Computed values

Formula & Space group & Theory & Remark & Result \\
\hline
La4SbAs2Se & P2/m & r2SCAN+rVV10 & - & rigidity modulus 40.3 GPa; tensile modulus 101 GPa; Poisson ratio 0.25; theoretical density 6.18 g/cc; inverse volume compressibility 68.6 GPa; universal elastic anisotropy index 1.2 \\
C$_{22}$H$_{14}$N$_4$O$_4$ & No. 2 & r2SCAN+rVV10 & - & H–N nearest-neighbor distance 1.01 Å; C–H nearest-neighbor distance 1.08 Å; nearest-neighbour C–C distance 1.22 Å; O–N nearest-neighbor distance 1.24 Å; C–N nearest-neighbor distance 1.33 Å \\
Ca5Rh2Ag2 & Cmce & r²SCAN & - & nearest-neighbour Rh–Rh distance 2.60 Å; Ca–Rh nearest-neighbor distance 2.98 Å; Ca–Ag nearest-neighbor distance 3.13 Å \\
Pd$_3$Sr$_2$Ba$_2$ & No. 12 & r²SCAN & - & cell volume per atom 33.5 Å³ per atom \\
C$_{15}$H$_{12}$ClN$_5$O & No. 4 & r2SCAN+rVV10 & - & H–N nearest-neighbor distance 1.03 Å; C–H nearest-neighbor distance 1.08 Å; C–O nearest-neighbor distance 1.23 Å; C–N nearest-neighbor distance 1.28 Å; nearest-neighbour N–N distance 1.30 Å; nearest-neighbour C–C distance 1.38 Å \\
Ga$_2$WTi$_3$ & No. 123 & r²SCAN & - & n(Ti 3d) per atom summed over filled states 2.9; titanium 3d band centre (filled states only, Fermi level at zero) -1.68 eV; n(W 5d) per atom summed over filled states 5.1; tungsten 5d band centre (filled states only, Fermi level at zero) -1.88 eV; n(Ga 4s) per atom summed over filled states 1.2; gallium 4s band centre (filled states only, Fermi level at zero) -6.97 eV \\
Cr$_2$InK$_3$Cl$_9$ & No. 164 & r2SCAN+U+rVV10 & - & chromium 3d band centre (filled states only, Fermi level at zero) -2.48 eV; n(Cl 3p) per atom summed over filled states 5.6; chlorine 3p band centre (filled states only, Fermi level at zero) -4.58 eV \\
LaAuAsF & P4/nmm & r²SCAN & - & C$_{abs}$/V of a small sphere in water (400–700 nm) 8.1 μm²/μm³; C$_{abs}$/V of a small sphere in water (700–1350 nm) 0.95 μm²/μm³ \\
Zr$_6$K$_2$O$_{13}$ & No. 12 & r²SCAN & - & heat of formation -3.43 eV atom⁻¹ \\
NiFe$_4$Ti$_5$ & No. 123 & r²SCAN & - & interband contribution to ε$_2$ at 0.5 eV 57; interband contribution to ε$_2$ at 0.75 eV 34; interband contribution to ε$_2$ at 1 eV 26; interband contribution to ε$_2$ at 1.25 eV 24; interband contribution to ε$_2$ at 1.5 eV 23; interband contribution to ε$_2$ at 2 eV 24 \\
SnHgS & No. 11 & r2SCAN+rVV10 & - & rigidity modulus 8.2 GPa; tensile modulus 21.7 GPa; Poisson ratio 0.33; theoretical density 7.11 g/cc; inverse volume compressibility 20.2 GPa; universal elastic anisotropy index 1.6 \\
GdS$_2$H & No. 11 & r²SCAN & - & cell volume per atom 19.7 Å³ per atom \\
C$_{14}$H$_{14}$OSe & No. 2 & r2SCAN+rVV10 & - & H–O nearest-neighbor distance 0.98 Å; C–H nearest-neighbor distance 1.08 Å; C–O nearest-neighbor distance 1.36 Å; nearest-neighbour C–C distance 1.38 Å; C–Se nearest-neighbor distance 1.92 Å \\
C$_9$H$_9$ClN$_4$O & No. 2 & r2SCAN+rVV10 & - & heat of formation -0.10 eV atom⁻¹ \\
PdGe3Te4 & Imm2 & r2SCAN+rVV10 & - & mean Bader basin volume V$_{Bader}$ of Pd 20.0 Å³; mean Bader basin volume V$_{Bader}$ of Ge 19.2 Å³; mean Bader basin volume V$_{Bader}$ of Te 29.5 Å³ \\
Ga$_3$Cu$_2$NiZr$_2$Sc & No. 38 & r²SCAN & - & heat of formation -0.56 eV atom⁻¹ \\
FeNd₄OS₆ & P6₃mc & r²SCAN & - & n(S 3p) per atom summed over filled states 4.8; normalized first moment of the occupied S 3p projected density of states about the VBM -2.72 eV \\
W$_2$GdFrO$_8$ & No. 15 & r2SCAN+U & - & effective mass of electrons 3.40 m₀ \\
Cs2CoTiS4 & Fddd & r2SCAN+rVV10 & - & cell volume per atom 29.9 Å³ per atom \\
Ga3Ge & Fm-3m & r²SCAN & elastically unstable & theoretical density 6.38 g/cc \\
ZnMg$_3$Ca & No. 11 & r²SCAN & - & interband contribution to ε$_2$ at 0.5 eV 97; interband contribution to ε$_2$ at 0.75 eV 66; interband contribution to ε$_2$ at 1 eV 44; interband contribution to ε$_2$ at 1.25 eV 25; interband contribution to ε$_2$ at 1.5 eV 19; interband contribution to ε$_2$ at 2 eV 15 \\
CaYPd2Al4 & Amm2 & r²SCAN & - & main component V$_{zz}$ of the EFG tensor at Ca -2.51 ×10²¹ V/m²; EFG asymmetry parameter η at the Ca site 0.81; abs(C$_Q$) for Ca 2.47 MHz; frequency of the uppermost Ca NQR line 0.492 MHz; main component V$_{zz}$ of the EFG tensor at Y 7.89 ×10²¹ V/m²; EFG asymmetry parameter η at the Y site 0.95 \\
Mg$_5$CaSr$_4$ & No. 123 & r²SCAN & - & D(E$_F$) 0.85 per eV per atom \\
AcCa$_2$LiSe$_4$ & No. 10 & r2SCAN with spin–orbit coupling & - & Δ$_{SO}$ 0.38 eV; magnitude of the valence-band spin splitting 0.00 meV; k-linear spin-splitting coefficient of the valence band 0.00 eV Å; spin splitting of the conduction band 0.00 meV; conduction-band spin-splitting constant α 0.00 eV Å \\